## Au1 Mg3 Rh2 (space group P4/mmm, No. 123)
r2SCAN meta-GGA results
resistivity times mean free path along worst axis: 13.6 ×10⁻¹⁶ Ω m²

## Sc2Ir3Al9 (space group Cmcm)
r2SCAN meta-GGA results
resistivity times mean free path along worst axis: 37.6 ×10⁻¹⁶ Ω m²

## Hf3 N2 Zr5 (space group Ibam, No. 72)
r2SCAN meta-GGA results
resistivity times mean free path along worst axis: 28.1 ×10⁻¹⁶ Ω m²

## Nb12 Pt1 Zn3 (space group Pmmm, No. 47)
r2SCAN meta-GGA results
resistivity times mean free path along worst axis: 20.2 ×10⁻¹⁶ Ω m²

## Al2 Ga5 Mg2 (space group P-1, No. 2)
r2SCAN meta-GGA results
resistivity times mean free path along worst axis: 16.1 ×10⁻¹⁶ Ω m²

## Ca1 Pd4 (space group Imma, No. 74)
r2SCAN meta-GGA results
resistivity times mean free path along worst axis: 22.2 ×10⁻¹⁶ Ω m²

## O1 Ti2 Zr1 (space group Cmmm, No. 65)
r2SCAN meta-GGA results
resistivity times mean free path along worst axis: 23.0 ×10⁻¹⁶ Ω m²

## MgMoRh2 (space group P4/mmm)
r2SCAN meta-GGA results
resistivity times mean free path along worst axis: 7.86 ×10⁻¹⁶ Ω m²

## Al7 Pd2 Sc3 (space group R-3m, No. 166)
r2SCAN meta-GGA results
resistivity times mean free path along worst axis: 28.3 ×10⁻¹⁶ Ω m²

## Al4 Ca1 Pd2 Sc1 (space group Amm2, No. 38)
r2SCAN meta-GGA results
resistivity times mean free path along worst axis: 16.7 ×10⁻¹⁶ Ω m²

## Al1 Ba1 Ca1 (space group I4mm, No. 107)
r2SCAN meta-GGA results
resistivity times mean free path along worst axis: 77.8 ×10⁻¹⁶ Ω m²

## S1 Tl1 (space group R-3m, No. 166)
r²SCAN+rVV10 results
resistivity times mean free path along worst axis: 294 ×10⁻¹⁶ Ω m²

## Au4 Si2 Sn2 Y3 (space group Immm, No. 71)
r2SCAN meta-GGA results
resistivity times mean free path along worst axis: 73.3 ×10⁻¹⁶ Ω m²

## Cu8 In1 Mg3 (space group P3m1, No. 156)
r2SCAN meta-GGA results
resistivity times mean free path along worst axis: 17.8 ×10⁻¹⁶ Ω m²

## N1 O1 Sc2 (space group C2/c, No. 15)
r2SCAN meta-GGA results
resistivity times mean free path along worst axis: 14.4 ×10⁻¹⁶ Ω m²

## Ir4 Pt1 Rh7 (space group P-1, No. 2)
r2SCAN meta-GGA results
resistivity times mean free path along worst axis: 7.42 ×10⁻¹⁶ Ω m²

## As1 In1 Ni2 (space group Pbcm, No. 57)
r2SCAN meta-GGA results
resistivity times mean free path along worst axis: 15.4 ×10⁻¹⁶ Ω m²

## C1 F3 Sc3 (space group R-3, No. 148)
r²SCAN+rVV10 results
resistivity times mean free path along worst axis: 149 ×10⁻¹⁶ Ω m²

## Ca3 Y1 (space group R-3m, No. 166)
r2SCAN meta-GGA results
resistivity times mean free path along worst axis: 55.0 ×10⁻¹⁶ Ω m²

## C2 Nb1 P2 V3 (space group P3m1, No. 156)
r2SCAN meta-GGA results
resistivity times mean free path along worst axis: 14.2 ×10⁻¹⁶ Ω m²

## Ag4 Au1 La5 (space group P4/mmm, No. 123)
r2SCAN meta-GGA results
resistivity times mean free path along worst axis: 15.3 ×10⁻¹⁶ Ω m²

## Ni4 Pd2 Pt1 (space group Cmmm, No. 65)
r2SCAN meta-GGA results
resistivity times mean free path along worst axis: 13.6 ×10⁻¹⁶ Ω m²
spin polarisation of current: 36 %

## Sr2Pd6GeBi (space group C2/m)
r2SCAN meta-GGA results
resistivity times mean free path along worst axis: 43.0 ×10⁻¹⁶ Ω m²

## Mo6 Nb2 V1 W3 (space group Immm, No. 71)
r2SCAN meta-GGA results
resistivity times mean free path along worst axis: 10.5 ×10⁻¹⁶ Ω m²

## Hf4VZn3 (space group P4/mmm)
r2SCAN meta-GGA results
resistivity times mean free path along worst axis: 74.2 ×10⁻¹⁶ Ω m²

## Ga5Al (space group Cmmm)
r2SCAN meta-GGA results
resistivity times mean free path along worst axis: 6.69 ×10⁻¹⁶ Ω m²

## Ni2 P2 Sr1 Y1 (space group P63/mmc, No. 194)
r2SCAN meta-GGA results
resistivity times mean free path along worst axis: 377 ×10⁻¹⁶ Ω m²

## Ge1 Ni4 Pt2 (space group P1, No. 1)
r2SCAN meta-GGA results
resistivity times mean free path along worst axis: 16.9 ×10⁻¹⁶ Ω m²
spin polarisation of current: 62 %

## Ca1 Ga8 (space group I4/mmm, No. 139)
r2SCAN meta-GGA results
resistivity times mean free path along worst axis: 14.1 ×10⁻¹⁶ Ω m²

## Ce1 Si1 Zn1 (space group P-6m2, No. 187)
r2SCAN meta-GGA results
resistivity times mean free path along worst axis: 24.5 ×10⁻¹⁶ Ω m²

## Ca2 Ge3 Zn5 (space group P-4m2, No. 115)
r2SCAN meta-GGA results
resistivity times mean free path along worst axis: 42.5 ×10⁻¹⁶ Ω m²

## La4Ir2Ag5 (space group P2/m)
r2SCAN meta-GGA results
resistivity times mean free path along worst axis: 43.2 ×10⁻¹⁶ Ω m²